Within DFT-PBEsol, a neutral As vacancy (site 5 of 5) in Ga4Al3P2As5 (Cm) (42-atom cell, from the pure elements) is found to have a ΔEf of 3.75 eV. Zr at the Ta position (Zr_Ta) (next to 12 Co and 4 Ta) in ordered Ta0.75Nb0.25Co2 (P-4m2, #115) (1-in-6 replacement) was studied in DFT (r2SCAN), where its substitution energy equals -0.12 eV. Within DFT (r2SCAN), a neutral Br vacancy (V_Br) in Tl2PdBr4 (P4/mmm, #123) (28-atom host supercell) is found to have a mean outward relaxation of the nearest neighbours around the defect of 0.202 angstrom and a maximum atomic displacement in the host lattice of 0.306 angstrom. Within PET-MAD-S 1.6 (machine-learned potential), LaYBi (P4/nmm) is found to have a bulk modulus K of 57 GPa. A neutral Pt vacancy (V_Pt) (next to 8 Mg and 4 Pt) in Mg6Pt5Au (P2/m, #10) (24-atom supercell, referenced to the pure elements) was studied in r2SCAN+rVV10 (remark: doubtful: it includes the strain energy of another functional's geometry), where its ΔEf equals 2.22 eV. Within DFT (LDA), As at the O position (As_O) in ordered Mg0.25Cd0.25Zn0.5O (I-4, #82) (1-in-16 replacement) (remark: doubtful: it includes the strain energy of another functional's geometry) is found to have a substitution energy of 5.82 eV. A neutral Mg antisite on the Pd site (Mg_Pd) (site 3 of 4) in Mg2Pd9In (P4/mmm, #123) (24-atom host supercell) was studied in DFT-PBEsol, where its density of states within about 0.4 eV of the Fermi energy equals 0.730 states/eV per atom. Within HISS, Cl at the P position (Cl_P) (next to 3 Ta and 3 W) in TaW2MoP4 (P-6m2, #187) (1-in-16 replacement) is found to have a density of states within about 0.4 eV of the Fermi energy of 0.321 states/eV per atom. Within DFT-PBEsol, Al substituting for Zn in Y5AgZn2 (Fmmm) (1 in 8) is found to have a density of states within about 0.4 eV of the Fermi energy of 1.141 states/eV per atom. Zn at the Ge position (Zn_Ge) (site 3 of 3) in CaGe2O5 (P-1, #2) (1-in-8 replacement) was studied in SevenNet-l3i5 (machine-learned potential) (remark: doubtful), where its substitution energy equals 4.22 eV. Within MACE-MPA-0 (machine-learned potential), Ca6Cu2N4SO (I4/mmm, #139) is found to have a modulus of rigidity (Hill average) of 37.60 GPa, an E_VRH of 97.25 GPa, a highest Γ-point phonon frequency of the simulation cell of 647.6 1/cm, an enthalpy of mixing ΔH_mix from the P4/mmm end members Ca3CuN2O and Ca3CuN2S of 3.316 meV per atom, a ν_VRH of 0.293 and a polycrystalline P-wave velocity of 6.152 km s⁻¹. A neutral As vacancy (site 1 of 4) in InAl5As6 (R3) (24-atom cell, from the pure elements) was studied in DFT-PBEsol (remark: doubtful), where its ΔEf equals 4.09 eV. Within vdW-DF-cx, Bi substituting for Hg in Mg3HgSe4 (Pmn21) (1 in 4) is found to have a total spin moment per cell of 0.999 Bohr magnetons and a maximum spin magnetic moment on a single atom of 0.500 Bohr magnetons. Within PET-OMat-S (machine-learned potential), ordered ScHf0.25Zr0.75IrCo (P-43m, #215) is found to have a modulus of rigidity (Hill average) of 61.35 GPa, an E_VRH of 161.9 GPa, a highest Γ-point phonon frequency of the simulation cell of 288.1 1/cm, an enthalpy of mixing ΔH_mix from the F-43m end members ScHfIrCo and ScZrIrCo of 0.274 meV per atom, a ν_VRH of 0.319 and a polycrystalline P-wave velocity of 4.779 km s⁻¹. SiGe (Pmmn) was studied in r2SCAN+rVV10, where its calculated width of the largest electronic gap close to EF equals 0.366 eV and its calculated E_LUMO − E_HOMO equals 0.366 eV. Experimentally, Si0.5Ge0.5 (alloy, amorphous) has an optical gap of 1.43 eV (film, hydrogenated a-Si,Ge:H, about 50 at.% Ge, magnetron sputtered, Tauc plot). MgBeSe2 (Cm, #8) was studied in DFT (r2SCAN), where its formation energy per atom equals -1.15 eV/atom.